1. clean (-111)-oriented monoclinic HfO2 surface, N atom (bonded to H and 2 Si, and to Hf of the surface) of intact adsorbed SiMe3(NHSiMe3), adsorbed at an areal density of 0.76/nm²: PBEsol ΔSCF on r²SCAN+rVV10 geometries (remark: not checked against measurements; at best metastable, as a reacted form is lower) core-level N 1s binding-energy shift (relative to N bonded to H and 2 Si in gaseous SiMe3(NHSiMe3)) 0.57 eV
2. bare amorphous InGaZnO4, N atom (bonded to 2 C and Ti; one of 2 alike) of intact adsorbed Ti(NMe2)4, coverage 0.86 per nm²: HSE06 ΔSCF on r²SCAN+rVV10 geometries (remark: not checked against measurements; one small patch, and a learned potential made the glass; at best metastable, as a reacted form is lower) core-level N 1s binding-energy shift (relative to N bonded to 2 C and Ti in gaseous Ti(NMe2)4) 0.62 eV
3. hydroxylated m-ZrO2(-111) slab with 4.5 bridge-bonded OH per nm² of surface, N atom (in C6H18N3Zr; bonded to 2 C and Zr) of the adsorbed product of the step O-H* + Zr(NMe2)4 → O-Zr(NMe2)3* + HNMe2, adsorbed at an areal density of 0.75/nm²: HSE06 ΔSCF on r²SCAN+rVV10 geometries (remark: not checked against measurements; the product may have lower forms) core-level N 1s binding-energy shift (relative to N bonded to 2 C and Zr in gaseous Zr(NMe2)4) -0.58 eV
4. Mo(110), with half a layer of O in threefold hollows (2×1), N atom (bonded to 5 Mo of the surface) of reacted NF3 (split into N (on Mo) and 3 × F (on Mo)), coverage 0.89 per nm²: r²SCAN ΔSCF on r²SCAN+rVV10 geometries (remark: not checked against measurements; other products may be lower) core-level N 1s binding-energy shift (relative to N bonded to 3 F in gaseous NF3, after adding the adsorbate-free surface's work function) -11.78 eV, initial-state part of the N 1s shift (relative to N bonded to 3 F in gaseous NF3, after adding the adsorbate-free surface's work function) -6.45 eV, final-state (screening) part of the N 1s shift (relative to N bonded to 3 F in gaseous NF3, after adding the adsorbate-free surface's work function) -5.33 eV
5. Ir(111)-(2×2) with 0.25 ML of O in fcc sites, N atom (in C6H19N3Si; bonded to 2 C and Si, and to Ir of the surface) of reacted SiH(NMe2)3 (rearranged), adsorbed at an areal density of 0.98/nm²: PBEsol ΔSCF on r²SCAN+rVV10 geometries (remark: not checked against measurements; other products may be lower) core-level N 1s binding-energy shift (relative to N bonded to 2 C and Si in gaseous SiH(NMe2)3, after adding the adsorbate-free surface's work function) 1.30 eV
6. amorphous HfO2 between TiN(001) electrodes with 5.2 more O per nm², N atom (bonded to 6 Ti at 2.11 to 2.14 Å; 3.5 Å from the defect's centre; 4.3 Å into the electrode from the electrode's outer plane) at interstitial H (3.2 Å into the electrode from the electrode's outer plane) in a stack: LAK ΔSCF on r²SCAN geometries (remark: atoms' shifts narrowly missed their lab check; one small model of the interface; the stack has a lower, rebuilt form) core-level N 1s binding-energy shift (relative to the same atom without the defect) -0.05 eV
7. Ru(0001) slab with H adatoms in threefold fcc sites at full monolayer coverage, N atom (bonded to 2 C and Hf; N-C 1.45 Å, N-Hf 2.05 Å; one of 2 alike) of intact adsorbed Hf(NMe2)4, adsorbed at an areal density of 0.99/nm²: r²SCAN ΔSCF on r²SCAN+rVV10 geometries (remark: not checked against measurements; partly dissociated, with a bond stretched by over 18%; a bond of the surface opens; the hole is probably overscreened in this small cell; a charge-transfer final state, so the main line may lie higher) core-level N 1s binding-energy shift (relative to N bonded to 2 C and Hf in gaseous Hf(NMe2)4, after adding the adsorbate-free surface's work function) -0.35 eV, final-state (screening) part of the N 1s shift (relative to N bonded to 2 C and Hf in gaseous Hf(NMe2)4, after adding the adsorbate-free surface's work function) -1.65 eV
8. OH-terminated amorphous SiO2 (4.1 OH nm⁻²), N atom (in a molecule with no bond to the surface; bonded to 2 C and Ta; one of 4 alike) of intact adsorbed Ta(NMe2)5, adsorbed at an areal density of 0.69/nm²: PBEsol ΔSCF on r²SCAN+rVV10 geometries (remark: not checked against measurements; one small patch, and a learned potential made the glass; the surface is metastable, as it has a lower form; at best metastable, as a reacted form is lower) core-level N 1s binding-energy shift (relative to N bonded to 2 C and Ta in gaseous Ta(NMe2)5, 1.45, 1.45 and 2.04 Å from its heavy neighbours) -0.10 eV